DFT results

* Sc3Rh2Au (P4/mmm): r²SCAN ω_p 5.02 eV, rms Fermi velocity ⟨v_F²⟩^(1/2) 6.00 ×10⁵ m/s, figure of merit ρ_0λ 12.6 ×10⁻¹⁶ Ω m², plasma frequency along the direction where it is lowest 4.42 eV, maximum plasma frequency 6.05 eV, resistivity–mean free path product along the best axis 9.34 ×10⁻¹⁶ Ω m²
* V4Cr3Fe2 (P-3m1): r²SCAN ω_p 2.36 eV, rms Fermi velocity ⟨v_F²⟩^(1/2) 1.87 ×10⁵ m/s, figure of merit ρ_0λ 19.9 ×10⁻¹⁶ Ω m², plasma frequency along the direction where it is lowest 1.34 eV, maximum plasma frequency 2.73 eV, resistivity–mean free path product along the best axis 14.7 ×10⁻¹⁶ Ω m²
* Cu2Au4Zn5 (P2/m): r²SCAN ω_p 6.70 eV, rms Fermi velocity ⟨v_F²⟩^(1/2) 9.81 ×10⁵ m/s, figure of merit ρ_0λ 11.4 ×10⁻¹⁶ Ω m², plasma frequency along the direction where it is lowest 6.02 eV, maximum plasma frequency 7.23 eV, resistivity–mean free path product along the best axis 9.11 ×10⁻¹⁶ Ω m²
* LaRhAu (Pmma): r²SCAN ω_p 3.67 eV, rms Fermi velocity ⟨v_F²⟩^(1/2) 4.63 ×10⁵ m/s, figure of merit ρ_0λ 17.8 ×10⁻¹⁶ Ω m², plasma frequency along the direction where it is lowest 3.19 eV, maximum plasma frequency 4.31 eV, resistivity–mean free path product along the best axis 12.9 ×10⁻¹⁶ Ω m²
* Ag3Sn (Pmm2): r²SCAN ω_p 7.32 eV, rms Fermi velocity ⟨v_F²⟩^(1/2) 11.3 ×10⁵ m/s, figure of merit ρ_0λ 11.0 ×10⁻¹⁶ Ω m², plasma frequency along the direction where it is lowest 6.98 eV, maximum plasma frequency 7.72 eV, resistivity–mean free path product along the best axis 9.86 ×10⁻¹⁶ Ω m²
* Ba3SrPd (Pm-3m): r²SCAN ω_p 2.46 eV, rms Fermi velocity ⟨v_F²⟩^(1/2) 4.08 ×10⁵ m/s, figure of merit ρ_0λ 34.1 ×10⁻¹⁶ Ω m²
* La3Co2Ga3 (C2/m): r²SCAN ω_p 2.69 eV, rms Fermi velocity ⟨v_F²⟩^(1/2) 3.49 ×10⁵ m/s, figure of merit ρ_0λ 24.8 ×10⁻¹⁶ Ω m², plasma frequency along the direction where it is lowest 2.31 eV, maximum plasma frequency 2.98 eV, resistivity–mean free path product along the best axis 20.5 ×10⁻¹⁶ Ω m²
* Ba6Pt3Ag (P21/m): r²SCAN ω_p 1.62 eV, rms Fermi velocity ⟨v_F²⟩^(1/2) 2.41 ×10⁵ m/s, figure of merit ρ_0λ 48.8 ×10⁻¹⁶ Ω m², plasma frequency along the direction where it is lowest 1.34 eV, maximum plasma frequency 1.86 eV, resistivity–mean free path product along the best axis 39.9 ×10⁻¹⁶ Ω m²